transition-state theory on r²SCAN+rVV10 predicts that methoxo(methyl)bis(methylcyclopentadienyl)hafnium adsorbed on a full inhibitor layer of aniline (bound by aniline → C6H6N* + ½ H2; 2.7 per nm²) on clean W(110) surface (A = 1.48 nm², P = 10 Pa) (remark: not checked against measurements; with estimated vibrations) has a log₁₀ of the equilibrium fractional surface coverage of the undissociated molecule at 250 °C, reactions excluded of -6.1.

transition-state theory on ωB97M-V//r²SCAN+rVV10 predicts that (cyclopentadienyl)trimethoxohafnium adsorbed on a full inhibitor layer of acetic acid (bound by AcOH + OH* → C2H3O2* + H2O; 6.7 per nm²), less one molecule per cell, on a-HfO2 slab with 6.7 surface OH per nm² (A = 1.19 nm², P = 10 Pa) (remark: not checked against measurements; one patch of a glass that a learned potential made; with estimated vibrations) has a log₁₀ of the equilibrium fractional surface coverage of the undissociated molecule at 250 °C, reactions excluded of -5.0.

transition-state theory on r²SCAN+rVV10 gives bis(acetylacetonato)dicarbonylruthenium adsorbed on a full inhibitor layer of acetylacetone (enol) (bound by Hacac → C5H7O2* + ½ H2; 2.5 per nm²) on clean Ru(0001) surface (A = 1.57 nm², P = 10 Pa) (remark: not checked against measurements; the adsorbed precursor has a lower state, perhaps behind a barrier; the inhibitors move aside, over an unknown barrier; with estimated vibrations) a log₁₀ of the equilibrium fractional surface coverage of the undissociated molecule at 250 °C, reactions excluded of -3.8.

transition-state theory on r²SCAN+rVV10 predicts that MoO2Cl2 adsorbed on a full inhibitor layer of aniline (bound by aniline → C6H6N* + ½ H2; 3.7 per nm²), less one molecule per cell, on bare Cu(110) (1.08 nm² cell, gas at 10 Pa) (remark: not checked against measurements; with estimated vibrations) has a log₁₀ of the equilibrium fractional surface coverage of the undissociated molecule at 400 °C, reactions excluded of 0.0.

transition-state theory on optB88-vdW//r²SCAN+rVV10 predicts that bis(cyclopentadienyl)nickel adsorbed on a full inhibitor layer of aniline (bound by aniline → C6H6N* + ½ H2; 4.5 per nm²) on bare TiN(100) (1.78 nm² cell, gas at 10 Pa) (remark: not checked against measurements; its electronic state is in doubt; with estimated vibrations) has a log₁₀ of the equilibrium fractional surface coverage of the undissociated molecule at 250 °C, reactions excluded of -7.6.

transition-state theory on HSE06-D3(BJ)//r²SCAN+rVV10 predicts that bis(hexafluoroacetylacetonato)copper adsorbed on methylated amorphous SiO2 (a model of SiOCH), with 2.8 Si-CH3 and 1.4 OH per nm² (2.90 nm² cell, gas at 10 Pa) (remark: not checked against measurements; one patch of a glass that a learned potential made; the slab may have a lower form) has a log₁₀ of the equilibrium fractional surface coverage of the undissociated molecule at 250 °C, reactions excluded of -4.7.

transition-state theory on optB88-vdW//r²SCAN+rVV10 gives bis(acetylacetonato)dicarbonylruthenium adsorbed on amorphous Si3N4 with 4.3 NH2 and 4.3 NH per nm² (2.33 nm² cell, gas at 10 Pa) (remark: not checked against measurements; one patch of a glass that a learned potential made; the slab has a lower form) a log₁₀ of the equilibrium fractional surface coverage of the undissociated molecule at 250 °C, reactions excluded of -4.8.

transition-state theory on optB88-vdW//r²SCAN+rVV10 gives bis(acetylacetonato)dioxomolybdenum adsorbed on a full inhibitor layer of aniline (bound by aniline + OH* → C6H6N* + H2O; 4.5 per nm²), less one molecule per cell, on a-Al2O3 slab with 7.2 surface OH per nm² (A = 1.11 nm², P = 10 Pa) (remark: not checked against measurements; crowded by its periodic images; one patch of a glass that a learned potential made; the slab has a lower form; with estimated vibrations) a log₁₀ of the equilibrium fractional surface coverage of the undissociated molecule at 250 °C, reactions excluded of -4.8.

transition-state theory on optB88-vdW//r²SCAN+rVV10 gives bis(ethylcyclopentadienyl)ruthenium adsorbed on a full inhibitor layer of butanethiol (bound by BuSH + OH* → C4H9S* + H2O; 3.8 per nm²), less one molecule per cell, on disordered RuO2 layer on Ru(0001), with 3.8 OH per nm² (a model of ruthenium's native oxide) (1.57 nm² cell, gas at 10 Pa) (remark: not checked against measurements; its electronic state is in doubt; one patch of a glass that a learned potential made; the reference layer relaxed to a lower form; with estimated vibrations) a log₁₀ of the equilibrium fractional surface coverage of the undissociated molecule at 250 °C, reactions excluded of -4.1.

transition-state theory on rev-vdW-DF2//r²SCAN+rVV10 predicts that bis(ethylcyclopentadienyl)ruthenium adsorbed on a full inhibitor layer of aniline (bound by aniline + OH* → C6H6N* + H2O; 4.9 per nm²) on hydroxylated (0001) surface of wurtzite ZnO with 5.6 bridging OH groups per nm² (A = 1.44 nm², P = 10 Pa) (remark: not checked against measurements; the polar slab has an unscreened field; with estimated vibrations) has a log₁₀ of the equilibrium fractional surface coverage of the undissociated molecule at 250 °C, reactions excluded of -8.6.